## Ba$_2$Si$_5$N$_8$(112) in Pmn2$_1$
r²SCAN results
remark: may be polar
E$_{surf}$: 1.91 J m-2

## CsZnP in P6$_3$/mmc
r²SCAN results
theoretical electronic band gap: 0.69 eV

## Ag2BeSnTe4 in I-42m
HSE06 results
total magnetic moment per atom: 0.00 Bohr magnetons per atom

## AgCd$_2$AlSe$_4$ in I-42m
r²SCAN+rVV10 results
total magnetic moment per atom: 0.00 Bohr magnetons per atom

## SmBi$_3$S$_6$ in P2$_1$/m
r²SCAN+rVV10 results
ρ: 6.72 g cm⁻³
decomposition energy (negative if stable): 19 meV/atom

## alpha-gallium(III) oxide
AMSET without the carriers' screening of phonons (r²SCAN's bands fitted to HSE06's, with spin-orbit coupling) results
AMSET hole drift mobility at T = 600 K: 2 cm²/Vs
maximum p-type power factor at 600 K from AMSET: 7.8 μW/(cm K²)
thermoelectric power from AMSET for 10¹⁹ holes/cm³ at 600 K: 567 μV K⁻¹
dimensionless figure of merit at 600 K, optimized over hole concentration, for an assumed phonon thermal conductivity: 0.40
AMSET hole mobility along the second-best axis at 600 K: 2 cm²/Vs
intrinsic hole–polar-phonon scattering rate at 600 K: 335.7 per ps

## BaAl$_2$Ti$_2$O$_8$ in P-3
HSE06 results
theoretical E$_g$ (direct): 6.68 eV
theoretical band-gap energy (incl. SOC): 6.58 eV
ρ: 3.24 g cm⁻³
decomposition energy (negative if stable): 22 meV/atom

## SrGeO3 in R-3
r²SCAN results
ρ: 5.42 g cm⁻³
decomposition energy (negative if stable): 167 meV/atom
cohesive energy per atom: 5.19 eV atom⁻¹
measured: SrGeO3 (triclinic, P-1): density 4.47 g/cm³ (direct density measurement)

## ScPt$_2$Si in Cmcm
optB86b-vdW results
heat of formation: -1.15 eV atom⁻¹

## pyrochlore lanthanum hafnate(331)
r²SCAN results
E$_{surf}$: 1.33 J m-2

## orthorhombic perovskite yttrium scandate
r²SCAN results
ρ: 4.93 g cm⁻³
decomposition energy (negative if stable): 15 meV/atom
cohesive energy per atom: 7.17 eV atom⁻¹
measured: density 4.931 g/cm³ (perovskite, from unit-cell volume)

## ordered Mg$_{0.75}$Zn$_{0.25}$O in Pmn2$_1$
HSE06 results
theoretical E$_g$ (direct): 4.51 eV
ρ: 3.55 g cm⁻³
decomposition energy (negative if stable): 65 meV/atom

## SrCu$_3$As$_2$ in C2/m
r²SCAN results
atomic volume: 17.9 A^3/atom

## NaGeN in P6$_3$mc
r²SCAN+rVV10 results
shear modulus G: 57 GPa
Young's modulus: 139 GPa

## TmMn$_6$Ga$_2$Sn$_4$(0001) in P6/mmm
r²SCAN results
WF: 4.59 eV

## hexagonal antiperovskite Ba$_3$BiN
AMSET without the carriers' screening of phonons (r²SCAN's bands fitted to HSE06's, with spin-orbit coupling) results
polar optical phonon (POP) fraction of intrinsic hole scattering at 600 K: 99 %
p-type power factor anisotropy at 600 K (AMSET, best-axis peak over worst-axis value at the same doping): 1.9
maximum p-type power factor along the best axis at 600 K from AMSET: 6.0 μW/(cm K²)
AMSET electrical conductivity at 600 K for a hole concentration of 10¹⁹ cm⁻³: 48 S/cm
AMSET carrier mobility at a p-type doping level of 10¹⁹ cm⁻³ and T = 600 K: 30 cm²/Vs

## Tc$_2$Si in Pnma, spin-orbit: if heavy
isotropic Eliashberg theory in r²SCAN results
T$_c$ from the isotropic Eliashberg equations using r2SCAN with any SOC correction applied: 7.2 K

## Ba$_2$CuZn in P6$_3$/mmc
vdW-DF3-opt2 results
total magnetic moment per atom: 0.00 Bohr magnetons per atom

## Cu$_2$SiSe$_2$S in Cmc2$_1$
r²SCAN results
r2SCAN phonon thermal conductivity in the a direction at 300 K from Boltzmann transport theory: 3.96 W/(m K)
κ$_{lat}$,b (300 K, BTE, r2SCAN): 3.95 W/(m K)
κ$_L$ along c at 300 K (r2SCAN-BTE): 4.67 W/(m K)
cutoff MFP giving half of the total lattice thermal conductivity at 300 K by the BTE with the r2SCAN meta-GGA: 193.0 nm
directionally averaged lattice thermal conductivity κ$_l$ at 300 K for a monoisotopic composition (Peierls–Boltzmann equation, r2SCAN): 4.22 W/(m K)
r2SCAN BTE 4ph share of heat-carrying phonon scattering at T = 300 K: 14.0 %

## ZrFe$_3$Si$_2$ in C2/m
r²SCAN results
minimum directional plasma frequency: 1.21 eV
ω$_p$ (maximum over directions): 2.19 eV
ħω_p,a: 1.53 eV
b-axis plasma frequency: 2.19 eV
ω$_p$,c: 1.21 eV
√⟨v_F²⟩: 1.97 10⁵ m/s

## NaGeIO$_6$ in P312
r²SCAN results
ρ: 4.72 g cm⁻³
decomposition energy (negative if stable): 11 meV/atom
cohesive energy per atom: 3.71 eV atom⁻¹

## Pb₂MgUO₆ in P2₁/c, wavelength: 193, thickness: 2000, diameter: 80, bias: 5, gap: HSE06, bands: hse06
AMSET (on HSE06's bands) results
photodiode electron mobility μ$_n$: 0.6 cm²/Vs
hole mobility in the photodiode: 14.1 cm²/Vs

## 2H-AgGaO2 in P63/mmc
strained cells' levels (r²SCAN, without spin-orbit coupling) results
hole deformation potential: 3.8 eV

## BaSe$_3$ (barium triselenide) in P-42$_1$m, (110)-oriented surface
r²SCAN+rVV10 results
E$_{surf}$: 0.60 J m-2

## Li2AuIn in F-43m
r²SCAN results
lowest principal plasma energy: 7.57 eV
ω$_p$,mid/ω$_p$,max (principal values): 1
α$_{sol}$ (flat surface): 17 %
daylight transmittance at a film thickness of 10 nm: 61 %
plasmonic figure of merit −ε′/ε″ at 350 nm: 0.00
reflectance (350 nm): 24 %

## RbPrO$_2$ in R-3m
r²SCAN results
γ$_{min}$ for Γ-point modes with ω > 50 cm⁻¹: 0.75
Grüneisen parameter γ of the highest Γ-point mode: 0.90
dω/dP of the highest-frequency Γ-point mode: 5.44 cm⁻¹ per GPa
maximum zone-center phonon frequency without the nonanalytic correction: 439 cm⁻¹
pressure derivative of the highest Raman-active phonon frequency: 5.44 cm⁻¹ per GPa
bulk modulus under hydrostatic pressure: 73 GPa

## HgCd$_2$S$_3$(100) in Cmc2$_1$
r²SCAN results
E$_{surf}$: 0.32 J m-2

## GeSiO4 in I-4
HSE06 results
highest Γ-point phonon frequency without LO–TO splitting (HSE06): 1054 cm⁻¹
HSE06 integrated intensity of the strongest infrared band: 2050 km/mol per formula unit
HSE06 total integrated infrared absorption intensity per unit volume: 45.29 km/mol per Å³
relative contribution of the most intense peak to the total infrared intensity at the HSE06 level: 48 %
strongest IR-active phonon frequency from the HSE06 hybrid functional: 1007 cm⁻¹

## HgGaAlSe$_4$ in I-4
r²SCAN's bands fitted to HSE06's (with spin-orbit coupling) results
E$_g$ used (HSE06+SOC): 2.01 eV

## Hg2Cd2ZnSe5 in I-4m2
r²SCAN+rVV10 results
heat of formation: -0.54 eV atom⁻¹

## Co$_2$(CO$_3$)(OH)$_2$ in P2$_1$/c
r²SCAN+U results
thermal-conductivity-weighted median phonon mean free path Λ$_{50}$ at 300 K (Boltzmann transport, r2SCAN with Hubbard U): 18.4 nm
relative weight of four-phonon processes in the scattering of heat-conducting phonons at 300 K (r2SCAN+U Boltzmann transport): 14.1 %
proportion of r2SCAN+U κ$_{lat}$ remaining with grain-boundary scattering in 50 nm grains at 300 K: 70.4 %

## CeCu₂Zn₃ in P6/mmm, (303̄1)-oriented surface
r²SCAN results
E$_{surf}$: 1.33 J m-2